Calculated properties

Crystal, Case, Method, Remark, Bond dissociation energy at 0 K [eV]
gas-phase dissociation SbCl3(NMe3) → SbCl3 + NMe3, -, B2GP-PLYP-D3(BJ)//ωB97X-D3(BJ), not checked against measurements, 0.69
gas-phase dissociation W(vtms)(CO)4 → W(CO)4 + SiMe3(vinyl), vtms: vinyltrimethylsilane, B2GP-PLYP-D3(BJ)//ωB97X-D3(BJ), not checked against measurements, 2.24
the gas-phase dissociation BMe2(OPh) → BMe(OPh) + CH3, -, PBE0-D3(BJ)//ωB97X-D3(BJ), not checked against measurements, 4.31
gas-phase dissociation RhCp(NCMe) → RhCp + MeCN, NCMe: acetonitrile, B2GP-PLYP-D3(BJ)//ωB97X-D3(BJ), not checked against measurements, 1.92
gas-phase dissociation BMe2(NiPr2) → BMe(NiPr2) + CH3, -, PBE0-D3(BJ)//ωB97X-D3(BJ), not checked against measurements, 4.08
gas-phase dissociation CoCp(SMe2) → Co(SMe2) + Cp, -, PBE0-D3(BJ)//ωB97X-D3(BJ), not checked against measurements; a ground state's spin is unsure, 3.67
the gas-phase dissociation InCl2(hfac) → InCl2 + hfac, hfac: hexafluoroacetylacetonato, r²SCAN-D4//ωB97X-D3(BJ), not checked against measurements, 3.68
the gas-phase dissociation ScCl3(thf) → ScCl2(thf) + Cl, thf: tetrahydrofuran, B2GP-PLYP-D3(BJ)//ωB97X-D3(BJ), not checked against measurements, 5.37
the gas-phase dissociation CoCp(CO)(CNMe) → CoCp(CNMe) + CO, CNMe: methyl isocyanide, PBE0-D3(BJ)//ωB97X-D3(BJ), not checked against measurements, 1.32
gas-phase dissociation GeCl2(NMe3) → GeCl2 + NMe3, -, CCSD(T)//ωB97X-D3(BJ), not checked against measurements, 1.22
gas-phase dissociation Hf(allyl)(NMe2)3 → Hf(allyl)(NMe2)2 + NMe2, -, B2GP-PLYP-D3(BJ)//ωB97X-D3(BJ), not checked against measurements, 3.64
gas-phase dissociation VH(NHMe)3 → VH(NHMe)2 + NHMe, -, PBE0-D3(BJ)//ωB97X-D3(BJ), not checked against measurements, 3.02
gas-phase dissociation LaPhCl2 → LaPhCl + Cl, -, CCSD(T)//ωB97X-D3(BJ), not checked against measurements, 5.28
isolated-molecule dissociation Pt(OH)(acac) → Pt(OH) + acac, acac: acetylacetonato, ωB97M-V//ωB97X-D3(BJ), not checked against measurements, 3.42
the gas-phase dissociation Mn(SiH3)(CO)5 → Mn(CO)5 + SiH3, -, PBE0-D3(BJ)//ωB97X-D3(BJ), not checked against measurements, 2.52
gas-phase dissociation TePhCl → TeCl + Ph, -, B2GP-PLYP-D3(BJ)//ωB97X-D3(BJ), not checked against measurements, 2.78